Simulation summary

crystal; symmetry; method; result
B11 ZrAg; -; r²SCAN; resistivity–mean free path product along the worst axis 16.3 ×10⁻¹⁶ Ω m²
RuZn; #129; r²SCAN; resistivity–mean free path product along the worst axis 23.1 ×10⁻¹⁶ Ω m²
CuSbTeO6; P-31c; r2SCAN+U; resistivity–mean free path product along the worst axis 427 ×10⁻¹⁶ Ω m²
HfIrPt₂; #123; r²SCAN; resistivity–mean free path product along the worst axis 13.6 ×10⁻¹⁶ Ω m²
Sc₃Mg₂Hf₂; #65; r²SCAN; resistivity–mean free path product along the worst axis 37.3 ×10⁻¹⁶ Ω m²
Sr₃Rh₆As₅; #59; r²SCAN; resistivity–mean free path product along the worst axis 127 ×10⁻¹⁶ Ω m²
Pd₉Au₂Sb; #123; r²SCAN; resistivity–mean free path product along the worst axis 17.0 ×10⁻¹⁶ Ω m²
La₃Zn₂; #139; r²SCAN; "resistivity–mean free path product along the worst axis 39.2 ×10⁻¹⁶ Ω m²; spin polarization of the current 23 %"
CuCr₂PuO₈; #65; r2SCAN+U; "resistivity–mean free path product along the worst axis 79.3 ×10⁻¹⁶ Ω m²; spin polarization of the current 100 %"
YNiBN; #129; r²SCAN; resistivity–mean free path product along the worst axis 14.1 ×10⁻¹⁶ Ω m²
La₂Pd₃PtGa₄; #115; r²SCAN; resistivity–mean free path product along the worst axis 32.9 ×10⁻¹⁶ Ω m²
Sc₂Ti₃Zn₂; #160; r²SCAN; "resistivity–mean free path product along the worst axis 34.2 ×10⁻¹⁶ Ω m²; spin polarization of the current -16 %"
YMg3Cu; Cmmm; r²SCAN; resistivity–mean free path product along the worst axis 28.6 ×10⁻¹⁶ Ω m²
Y₃Ga₄Ge₂; #12; r²SCAN; resistivity–mean free path product along the worst axis 25.5 ×10⁻¹⁶ Ω m²
Ba₂Zn₃In; #69; r²SCAN; resistivity–mean free path product along the worst axis 25.4 ×10⁻¹⁶ Ω m²
YCuC; C2/m; r²SCAN; resistivity–mean free path product along the worst axis 24.0 ×10⁻¹⁶ Ω m²